DFT results

Task: estimate the r2SCAN result for an In atom inserted into amorphous Ta$_3$N$_5$ (for q = +1, averaged over cells with only the lowest-energy site of each counted) (remark: this method missed its lab check; a learned potential made the glass; charge or spin leaves the guest in some cells).
Answer: nearest-neighbour distance from In 2.25 Å